Computed values

| Formula | Space group | Functional | Work function [eV] |
|---|---|---|---|
| Mo₂SrN₃ (0001) surface | #187 | r2SCAN+rVV10 | 3.42 |
| CdMo₄B₄ (001) surface | #115 | r2SCAN+rVV10 | 3.54 |